{"compound": "ordered inverse spinel Zn2SnO4", "space_group": "P4122", "system": "Sc substituting for Sn (Sc_Sn)", "method": "DD-RSH-CAM", "dNN(Sc–O) at q = +1 [Å]": 2.02, "Sc off-site displacement, q = +1 [Å]": 0.24, "dNN(Sc–O) at q = -1 [Å]": 2.03, "Sc off-site displacement, q = -1 [Å]": 0.05}
{"compound": "ordered Hf0.5Zr0.5O2", "space_group": "P-1", "system": "Sc substituting for Zr (Sc_Zr), an ordered alloy", "method": "r2SCAN meta-GGA", "dNN(Sc–O) at q = 0 [Å]": 2.05, "Sc off-site displacement, q = 0 [Å]": 0.14}